Crystal	Space group	System	Functional	Computed band gap [eV]
Mg₄Zn₃HgSe₂Te₆	Cm	-	PBEsol+D3(BJ)	1.18
In₂AlSb₃(100) surface	I4̄m2	film thickness 4.5 Å	WC	1.11
Na3AsS4	I-43m	(001) surface, 10.5 Å film	DFT-PBEsol	1.75
TiSn₃O₈	P3m1	-	DFT-PBE	2.43